Simulation summary

HSE06 on r2SCAN geometries run on bismuth-doped SiGe (F-43m) with a dopant concentration of 8.7×10²⁰ atoms/cm³ (3.7% of the silicon replaced), neutral dopants arranged periodically in an ordered alloy, fixed undoped r2SCAN cell, without spin-orbit interaction (remark: not checked against measurements) finished: v_doped/v_undoped (band velocity at the Fermi surface, supercell folding corrected) = 0.98, Fermi-surface spectral weight of the unfolded band = 94 %, Bi contribution to the band at the Fermi level = 4.5 %, wavefunction weight of the undoped band on the replaced atom at k_F = 1.7 %
HSE06 on r2SCAN geometries run on SnO2 (P42/mnm) with H on 3.12% of the O sites (1.7×10²¹ cm⁻³), periodic array of neutral dopants, at the undoped r2SCAN lattice, no spin-orbit coupling (remark: not checked against measurements) finished: v_doped/v_undoped (band velocity at the Fermi surface, supercell folding corrected) = 0.76, Fermi-surface spectral weight of the unfolded band = 70 %, H contribution to the band at the Fermi level = 0.8 %, wavefunction weight of the undoped band on the replaced atom at k_F = 1.5 %
HSE06 on r2SCAN geometries run on 3C-SiC (F-43m) with As on 1.56% of the Si sites (7.6×10²⁰ cm⁻³), periodic array of neutral dopants, at the undoped r2SCAN lattice, no spin-orbit coupling (remark: not checked against measurements) finished: v_doped/v_undoped (band velocity at the Fermi surface, supercell folding corrected) = 1, Fermi-surface spectral weight of the unfolded band = 99 %, As contribution to the band at the Fermi level = 2.3 %, wavefunction weight of the undoped band on the replaced atom at k_F = 1.1 %
LAK on r2SCAN geometries run on In2O3:H (Ia-3, [H] = 9.5×10²⁰ cm⁻³, 2.08% of O sites), neutral dopants in a periodic supercell, undoped r2SCAN lattice parameters, without SOC (remark: not checked against measurements) finished: v_doped/v_undoped (band velocity at the Fermi surface, supercell folding corrected) = 0.89, Fermi-surface spectral weight of the unfolded band = 91 %, H contribution to the band at the Fermi level = 0.8 %, wavefunction weight of the undoped band on the replaced atom at k_F = 0.9 %
TASK on r2SCAN geometries run on Te-doped 3C-SiC (F-43m) with 3.12% of the C sites substituted (1.5×10²¹ cm⁻³), neutral dopants in a periodic supercell, undoped r2SCAN lattice parameters, without SOC (remark: not checked against measurements; the mass is rough, as the band is strongly mixed) finished: v_doped/v_undoped (band velocity at the Fermi surface, supercell folding corrected) = 1
TASK on r2SCAN geometries run on 1.56 at.% Ga-substituted Si (Fd-3m, impurity density 7.7×10²⁰ cm⁻³), neutral dopants in a periodic supercell, undoped r2SCAN lattice parameters, without SOC (remark: not checked against measurements) finished: v_doped/v_undoped (band velocity at the Fermi surface, supercell folding corrected) = 0.99, Fermi-surface spectral weight of the unfolded band = 89 %, Ga contribution to the band at the Fermi level = 6.4 %, wavefunction weight of the undoped band on the replaced atom at k_F = 1.6 %
LAK on r2SCAN geometries run on carbon-doped InAs (F-43m) with a dopant concentration of 2.8×10²⁰ atoms/cm³ (1.56% of the arsenic replaced), without spin-orbit coupling, r2SCAN+rVV10 cell size and shape kept as before doping, periodically spaced neutral dopants (remark: not checked against measurements) finished: v_doped/v_undoped (band velocity at the Fermi surface, supercell folding corrected) = 0.98, Fermi-surface spectral weight of the unfolded band = 99 %, C contribution to the band at the Fermi level = 1.2 %, wavefunction weight of the undoped band on the replaced atom at k_F = 1.1 %
HSE06 on r2SCAN geometries run on boron-doped diamond (Fd-3m, 1.56% of C sites substituted, 2.8×10²¹ cm⁻³), neutral dopants in a periodic supercell, undoped r2SCAN lattice parameters, without SOC (remark: not checked against measurements) finished: v_doped/v_undoped (band velocity at the Fermi surface, supercell folding corrected) = 1, Fermi-surface spectral weight of the unfolded band = 90 %, B contribution to the band at the Fermi level = 5.4 %, wavefunction weight of the undoped band on the replaced atom at k_F = 1.6 %
LAK on r2SCAN geometries run on SiGe (F-43m) with Sn on 0.926% of the Ge sites (2.2×10²⁰ cm⁻³), ordered alloy, periodic array of neutral dopants, at the undoped r2SCAN lattice, no spin-orbit coupling (remark: not checked against measurements) finished: conduction band velocity normalized to the undoped band's at the level one electron per dopant would reach (corrected for the dopant array's band folding) = 0.99, spectral weight of the unfolded conduction band at the hypothetical E_F for n = N_dopant = 99 %, Sn-derived fraction of the conduction band (CB) at the nominal Fermi level for one electron per impurity = 0.6 %, contribution of the replaced host atom to the conduction band before doping, at the Fermi level for one electron per dopant = 0.5 %
LAK on r2SCAN geometries run on SnO2 (P42/mnm) with W on 4.17% of the Sn sites (1.1×10²¹ cm⁻³), periodic array of neutral dopants, at the undoped r2SCAN lattice, no spin-orbit coupling (remark: not checked against measurements; dopant states pin the Fermi level, so the carrier count is an estimate) finished: band velocity relative to the undoped band's (corrected for the array's band folding, conduction band, at the level that 0.5 electrons per dopant would reach) = 0.97, spectral weight kept by the unfolded band (conduction band, at the level that 0.5 electrons per dopant would reach) = 97 %, share of the band on W (conduction band, at the level that 0.5 electrons per dopant would reach) = 0.7 %, share of the band on the replaced atom before doping (conduction band, at the level that 0.5 electrons per dopant would reach) = 2.4 %
TASK on r2SCAN geometries run on Si (Fd-3m) with Tl on 1.56% of the Si sites (7.7×10²⁰ cm⁻³), periodic array of neutral dopants, at the undoped r2SCAN lattice, no spin-orbit coupling (remark: not checked against measurements; the mass is rough, as the band is strongly mixed) finished: v_doped/v_undoped (band velocity at the Fermi surface, supercell folding corrected) = 0.96
DFT (r2SCAN) run on SiGe (F-43m) with P on 3.7% of the Si sites (8.7×10²⁰ cm⁻³), ordered alloy, periodic array of neutral dopants, at the undoped r2SCAN lattice, no spin-orbit coupling (remark: not checked against measurements) finished: v_doped/v_undoped (band velocity at the Fermi surface, supercell folding corrected) = 0.96, Fermi-surface spectral weight of the unfolded band = 94 %, P contribution to the band at the Fermi level = 6.4 %, wavefunction weight of the undoped band on the replaced atom at k_F = 1.7 %
DFT (r2SCAN) run on carbon-doped GaAs (F-43m) with a dopant concentration of 3.4×10²⁰ atoms/cm³ (1.56% of the gallium replaced), neutral dopants in a periodic supercell, undoped r2SCAN lattice parameters, without SOC (remark: not checked against measurements; its carriers are neither clearly free nor bound) finished: conduction band velocity normalized to the undoped band's at the level one electron per dopant would reach (corrected for the dopant array's band folding) = 0.75, spectral weight of the unfolded conduction band at the hypothetical E_F for n = N_dopant = 84 %, C-derived fraction of the conduction band (CB) at the nominal Fermi level for one electron per impurity = 3.6 %, contribution of the replaced host atom to the conduction band before doping, at the Fermi level for one electron per dopant = 0.9 %
LAK on r2SCAN geometries run on B-doped 3C-SiC (F-43m) with 3.7% of the C sites substituted (1.8×10²¹ cm⁻³), neutral dopants in a periodic supercell, undoped r2SCAN lattice parameters, without SOC (remark: not checked against measurements; its carriers are neither clearly free nor bound) finished: band velocity relative to the undoped band's (corrected for the array's band folding, valence band, at the level that one hole per dopant would reach) = 0.92, spectral weight retained by the unfolded valence band at the level one hole per dopant would reach = 62 %, share of the band on B (valence band, at the level that one hole per dopant would reach) = 17 %, share of the band on the replaced atom before doping (valence band, at the level that one hole per dopant would reach) = 2.7 %
TASK on r2SCAN geometries run on In2O3:Hf (Ia-3, [Hf] = 9.5×10²⁰ cm⁻³, 3.12% of In sites), ordered neutral dopants, site CN = 6 (O neighbors), undoped-host lattice (r2SCAN), site sym. 2, w/o SOC (remark: not checked against measurements; another form is close in energy, and other methods may prefer it) finished: v_doped/v_undoped (band velocity at the Fermi surface, supercell folding corrected) = 0.98, Fermi-surface spectral weight of the unfolded band = 98 %, Hf contribution to the band at the Fermi level = 0.6 %, wavefunction weight of the undoped band on the replaced atom at k_F = 1.7 %
HSE06 on r2SCAN geometries run on N-doped 3C-SiC (F-43m) with 3.7% of the C sites substituted (1.8×10²¹ cm⁻³), neutral dopants in a periodic supercell, undoped r2SCAN lattice parameters, without SOC (remark: not checked against measurements) finished: v_doped/v_undoped (band velocity at the Fermi surface, supercell folding corrected) = 1.01, Fermi-surface spectral weight of the unfolded band = 95 %, N contribution to the band at the Fermi level = 2.8 %, wavefunction weight of the undoped band on the replaced atom at k_F = 1.2 %